crystal & symmetry & system & theory & result \\
\hline
Li2CaThTe4 & P2/m & - & PBEsol & enthalpy of formation -1.22 eV per atom \\
PdPtNi$_{2}$ & #123 & - & PBEsol & elastic modulus C$_{12}$ 186.6 GPa; elastic modulus C$_{13}$ 193.3 GPa; elastic modulus C$_{33}$ 283.1 GPa; elastic modulus C$_{44}$ 131.0 GPa; maximum atom-resolved spin moment 0.748 μ_B; polycrystalline Poisson's ratio ν (Hill average) 0.324 \\
Cu$_{2}$Ga$_{2}$Se$_{2}$TeS & #5 & - & PET-MAD-S 1.6 (machine-learned potential) & atomic volume 22.3 A^3/atom \\
CrN$_{2}$ & #194 & - & HSE06 & enthalpy of formation 0.00 eV per atom \\
Li$_{2}$ThGeSe$_{3}$S & #6 & - & HSE06 & calculated density 5.318 g/cm³; mean NN distance 2.695 Å; lattice parameter along the a axis 6.733 Å; unit-cell edge length b 4.102 Å; cell length c 7.046 Å; interaxial angle β in the conventional cell 109.5 ° \\
Ru$_{2}$Rh$_{4}$In$_{5}$Ga & #107 & uniaxial [110] strain of +1% & r2SCAN & mean ε$_{trans}$ -0.347 % \\
MoTiSe$_{4}$ & #187 & - & r²SCAN+rVV10 & atomic volume 21.4 A^3/atom \\
AgCu$_{2}$Al & #139 & - & HSE06 & enthalpy of formation -0.09 eV per atom \\